Task: estimate the HSE06-D3(BJ)//r2SCAN+rVV10 result for the reaction O-H* + Ru(tmm)(CO)3 → O-Ru(CO)3(tmm·H)* (Ru(tmm)(CO)3 = tricarbonyl(trimethylenemethane)ruthenium) at a full inhibitor layer of methanesulfonic acid (bound by MeSO3H + OH* → CH3SO3* + H2O; 3.4 per nm²), less one molecule per cell, on non-crystalline SiO2 with 4.1 surface OH groups per square nanometer (1.45 nm² periodic slab model) (remark: not checked against measurements; from a constrained structure, not a true saddle; one patch of a glass that a learned potential made; the slab has a lower form).
Answer: ΔE‡ relative to the separated reactants 0.73 eV, activation barrier relative to the adsorbed state 1.61 eV and ETS(inhibited) − ETS(uninhibited), each at its best site 0.61 eV

Task: estimate the HISS result for interstitial H in amorphous InGaZnO4 of low density (5.53 g/cm³) (Fermi level at the conduction band minimum, against ½H2) (remark: a learned potential made the glass; the activation energy is too high, to judge by measurements).
Answer: standard deviation among samples of the sum E_f(most stable site) + long-range Em, charge +1 0.11 eV